Simulation summary

Ag(110) on a MgMoO4(110) substrate was studied in r²SCAN+rVV10, where its shortest distance across equals 2.46 Å and its interface dipole equals 0.758 eV.